[GGA-PBEsol] Zr2In (P6_3/mmc, No. 194), neutral H interstitial (H_i), 36-atom host supercell: density of states within about 0.4 eV of the Fermi energy = 0.976 states/eV per atom
[r²SCAN] Ce2N2Se (P-3m1, No. 164), (11-20) facet, 3.9 Å thick: surface energy = 1.0 J m-2
[PBEsol+U] Ca3RuFe2O9 (P-3m1): net magnetic moment μ = 0.8 μB per atom
[rMS-RPBEl] SrSnS2 (Pmc21), O substituting for S (next to 4 Sn and 2 Sr), 1 in 16 (remark: doubtful: it includes the strain energy of another functional's geometry): substitution energy E_sub = -0.8 eV
[r²SCAN] TaSn2S4Se2, S-site Te (Te_S) (next to 3 Sn) in a sheet, 1 in every 12 substituted (remark: doubtful): workfunction = 5.4 eV
[vdW-DF2] Zn2SnSe4 (I-42m, No. 121): computed widest DOS gap near the Fermi level EF = 0.917 eV, computed gap between the highest occupied and lowest unoccupied levels = 0.917 eV
[MACE-MPA-0 (machine-learned potential)] NbCo3Al2 (P4/mmm): G_Hill = 93.06 GPa, isotropic Young's modulus in the Voigt–Reuss–Hill (VRH) scheme = 239.8 GPa, C11 = 290.4 GPa, C12 = 120.0 GPa, C13 = 144.6 GPa, C33 = 303.4 GPa
[GGA-PBEsol] Hf4C3O (Cmmm, No. 65), C-site Si (Si_C) (site 1 of 2), 1 in every 12 substituted: substitution energy E_sub = 4.1 eV
[r²SCAN] Ti6ZnSn (Pm-3, No. 200), neutral H interstitial (H_i), 32-atom host supercell: density of states within about 0.4 eV of the Fermi energy = 1.238 states/eV per atom
[r²SCAN] Y2AgGe2 (P4/mbm, No. 127): density of states within about 0.4 eV of the Fermi energy = 0.402 states/eV per atom
[GGA-PBEsol] Ca4Bi2AsPO12 (Cm, No. 8): atomic volume = 14 A^3/atom
[r²SCAN] SrAgVO4 (P2_1/m, No. 11), neutral Sr vacancy (Vac_Sr), 28-atom host supercell: net spin magnetic moment per cell = 0.002 μB, max. atomic spin moment ms = 0.000 μB
[GGA-PBEsol] iron monoboride (Cmcm, No. 63), Fe-site Sc (Sc_Fe), 1 in every 12 substituted: substitution energy E_sub = 0.6 eV
[SevenNet-0 (machine-learned potential)] In7N2PAs4 (Imm2): G_Hill = 15.75 GPa, isotropic Young's modulus in the Voigt–Reuss–Hill (VRH) scheme = 43.21 GPa, Poisson's ratio νH in the Hill approximation = 0.372, HV (empirical estimate) = 2.378 GPa
[LDA] Hf2ZrSnS8 (C2/m), sheet, 2 layers: conduction-band effective mass = 0.35 m_0
[HSE] Y4Au3Zn (P4/mmm), (110) surface, 7.5 Å film: workfunction = 3.4 eV
[PBEsol+DMFT] V3MnGa2C2 (P3m1, No. 156), Ga-site Pb (Pb_Ga) (next to 6 Ga and 6 V), 25% Pb-doped: largest persistent d-electron local moment in the paramagnet = 1.050 μB, largest instantaneous d-shell moment m_inst = 2.168 μB
[GGA-PBEsol] PdIn4 (P4/nbm), (101) surface, 6.4 Å film: workfunction = 4.2 eV
[DD-RSH-CAM] Ba3Sc2WO9 (P-3m1, No. 164): computed widest DOS gap near the Fermi level EF = 4.946 eV, computed gap between the highest occupied and lowest unoccupied levels = 4.946 eV
[r²SCAN] In2SnTeO8 (Cmmm, No. 65), Sn-site Bi (Bi_Sn), 1 in every 4 substituted: lattice parameter a = 6.685 Å, unit cell dimension b = 6.959 Å, lattice parameter c = 6.488 Å, ⟨d⟩ from the doped site to its 6 NNs = 2.204 Å, lattice volume change on a per-atom basis = 1.499 %
[PBEsol+DMFT] IrCoSi (P4/nmm, No. 129), Ir-site Ru (Ru_Ir), 1 in every 8 substituted: largest persistent d-electron local moment in the paramagnet = 0.331 μB, largest instantaneous d-shell moment m_inst = 1.497 μB
[GGA-PBEsol] Be2SnSiP4 (I-4): frequency of the lowest Γ-point optical mode (negative values denote imaginary frequencies) = 127.5 cm⁻¹
[HSE06+D3(BJ)] Hf2Zr2S5Te3 (Pm), sheet, 1 layer: ionisation energy = 5.1 eV
[mBEEF] Rb2NaRhCl6 (P-3m1, No. 164), (10-10) facet, 18.0 Å thick: computed band gap Eg = 2.5 eV